trigonal HfTiAsSb (space group P3m1, #156), ordered P3m1 structure with 25% unlike-atom pairs | r²SCAN+rVV10 | density of electronic states g(E) within roughly 0.4 eV on either side of the Fermi level: 0.566 states/eV per atom